Computed values

With r²SCAN+rVV10, we obtain for a freestanding sheet of VOBr (Pmmn, orthorhombic) (1 layer) an ionization potential of 5.43 eV. Calculations on the (11-20) surface of In4GaP5 (R3m) (4.1 Å film) with r²SCAN+D3(BJ)-ATM yield an ionization potential of 5.66 eV. Calculations on the (100) surface of Mg2SnO4 (Pbam) (10.4 Å film) with PBE+D3 yield an ionization potential of 6.53 eV. With DFT-PBEsol, we obtain for the (0 0 1) cubic ScN surface (6.7 Å film) an ionization potential of 3.53 eV. With DFT-PBEsol, we obtain for the (11-20) surface of Ga2PSb (P3m1) (4.1 Å film) an ionization potential of 5.23 eV. Calculations on the (10$\bar{1}$0) Al$_{5}$GaAs$_{6}$ surface (P31m, trigonal) (6.1 Å film) with HSE06@PBE yield an ionization potential of 5.83 eV. Calculations on the (100) surface of rutile-type ZrO2 (P42/mnm) (9.8 Å film) with HSE06@PBE yield an ionization potential of 8.78 eV. With DFT-PBEsol, we obtain for the (0001) 4H-Ge surface (P6$_{3}$/mmc, hexagonal) (6.7 Å film, hydrogen-capped) an ionization potential of 4.53 eV.